Calculated properties

At the r2SCAN+U+rVV10 level, CoC2O4·2H2O [C2/c] shows an energy of formation of -1.20 eV per atom.

According to DFT-r2SCAN, MnHf [Fd$\bar{3}$m] has an elastic constant (C11) of 210 GPa, an elastic constant (C12) of 43.8 GPa and an elastic constant (C44) of 70.0 GPa.

At the r2SCAN shifted to the HSE06 gap level, CaRuO$_{3}$ (calcium ruthenium trioxide) [R$\bar{3}$] shows a refractive index at 589 nm (across c) of 2.79 and a refractive index at 589 nm (along c) of 2.51.

According to DFT-r2SCAN, NiMgLa$_{4}$ [F$\bar{4}$3m] has an electrons per atom (filled shells, La 5d) of 2.4, a band centre from the Fermi level (filled shells, La 5d) of -1.24 eV, an electrons per atom (filled shells, La 4f) of 0.1, a band centre from the Fermi level (filled shells, La 4f) of -1.07 eV, an electrons per atom (filled shells, Ni 3d) of 8.8 and a band centre from the Fermi level (filled shells, Ni 3d) of -2.08 eV.

At the DFT-r2SCAN level, Ni$_{2}$Sc$_{2}$Ge [Immm] shows a mean interband ε2 from 800 to 2500 nm of 28.

Measurements on AlPO4 (phase not stated) find an optical gap of 8.1 eV. According to DFT-HSE06, AlPO4 [I-4] has a calculated band gap of 7.64 eV.

According to DFT-r2SCAN, Ir$_{3}$TiSc$_{2}$ [Cmmm] has a permittivity at 633 nm (ε1) of 0.06 and a permittivity at 633 nm (ε2) of 19.

At the DFT-r2SCAN level, Ga$_{9}$Zn$_{2}$Ca$_{3}$ [Immm] shows an absorption of a small sphere in water (400 to 700 nm) of 10 μm²/μm³ and an absorption of a small sphere in water (700 to 1350 nm) of 4.8 μm²/μm³.